DFT results

- trigonal ordered Hf1.5Ti0.5BiP in P3m1, O substituting for P (next to 3 Hf and 3 Ti), O doping level: 25%: r²SCAN+SOC density of states within about 0.4 eV of the Fermi energy 0.440 states/eV per atom
- tetragonal Mg2SrH6 in P4/mmm: PBE0 theoretical largest energy gap near the Fermi level 4.441 eV, theoretical energy gap between occupied and unoccupied states 4.441 eV
- rhombohedral ThOHCl in R-3m, 2D slab, 3 layers thick: r2SCAN directionally averaged hole effective mass (harmonic mean) 3.047 mₑ
- rhombohedral Zn3AuMg4 in R-3m, Pd substituting for Au, 1/4 substitution: PBEsol density of states within about 0.4 eV of the Fermi energy 0.302 states/eV per atom
- tetragonal AuBa2Te2F2 in P-4m2, neutral vacancy on the Ba sublattice, supercell size: 28 atoms: r2SCAN mean outward displacement of first-shell atoms from the defect site 0.370 angstrom, maximum change in position of a host atom 0.381 angstrom
- cubic GaAgCs2Cl6 in Fm-3m: HSE06 theoretical lowest direct bandgap 2.530 eV
- A15 SnTa3, Ag substituting for Ta, 1/24 substitution: HSE06 density of states within about 0.4 eV of the Fermi energy 0.604 states/eV per atom
- monoclinic Au5Ta in C2/m: PBEsol density of states within about 0.2 eV of the Fermi energy 0.463 states/eV per atom
- Ni5Mg, thin film exposing the (010) face, ≈11 Å thick, Ni → Pd substitution at the outermost Ni sites: mBEEF (remark: doubtful) E_vac − EF 4.85 eV
- α-cristobalite SiO2 in P4_12_12: rVV10 theoretical largest energy gap near the Fermi level 5.315 eV, theoretical energy gap between occupied and unoccupied states 5.315 eV; vs experiment: SiO2 (hexagonal, P3121): band gap = 8.9 eV (direct)
- ZrIrCuAl in F-43m: r2SCAN density of states within about 0.2 eV of the Fermi energy 0.671 states/eV per atom, average Fermi velocity 3.660 10⁵ m/s
- HfZr3SeTe7 in Pm, neutral Te vacancy (site 2 of 7), 24-atom cell, from the pure elements: rVV10 energy of formation 2.97 eV
- triclinic Ga6N2PAs3 in P1, S substituting for N (site 2 of 2), 1/4 substitution: PBEsol density of states within about 0.4 eV of the Fermi energy 0.103 states/eV per atom
- tetragonal ordered GaP0.5Sb0.5 in I-42d, S substituting for P, 1/10 substitution: r2SCAN substitution energy E_sub 0.67 eV
- cubic InAuMg(110) surface in F-43m, 4.5 Å slab: r2SCAN theoretical VBM–CBM gap 0.00 eV
- In2AlAs2Sb in I-4m2: PET-OMat-S (machine-learned potential) elastic modulus C44 31.19 GPa, Poisson's ratio (Hill) 0.288, HV (empirical estimate) 3.668 GPa, polycrystalline longitudinal elastic wave velocity vl 4.057 km/s, aggregate shear-wave velocity VS 2.214 km/s, θD from the mean sound velocity 237.9 K
- tetragonal Cu2Hf in I4/mmm: v2-sregTM theoretical VBM–CBM gap 0.00 eV
- rhombohedral NbZr3Te8 in R-3m: HSE06+D3(BJ) theoretical VBM–CBM gap 0.00 eV
- rhombohedral ZnMn2C in R-3m: r2SCAN density of states within about 0.4 eV of the Fermi energy 0.426 states/eV per atom, spin polarization near EF -34.38 %, maximum spin magnetic moment on a single atom 2.574 μB
- tetragonal RhRu3Y2Si4 in P-4m2, neutral Rh antisite on the Ru site (site 3 of 3), 30 atoms per supercell, pure elements as reference: PBEsol energy of formation -0.54 eV
- monoclinic NiScLaS3 in P2_1/m, neutral vacancy on the Ni sublattice, 24 atoms per supercell, pure elements as reference: PET-OMat-S (machine-learned potential) energy of formation 0.04 eV
- monoclinic MnCa2SbO6 in P2_1/m, Zn substituting for Mn, 1/4 substitution: PBEsol (remark: not the ground state) theoretical largest energy gap near the Fermi level 0.403 eV, theoretical energy gap between occupied and unoccupied states 0.000 eV
- C40 TaSi2(11-20) surface in P6_422, 5.6 Å slab: PBEsol surface energy 2.59 J/m2
- cubic perovskite TaKO3, Li substituting for Ta, 1/8 substitution: GAM net magnetic moment of the simulation cell (spin only) 4 μB, maximum spin magnetic moment on a single atom 0.377 μB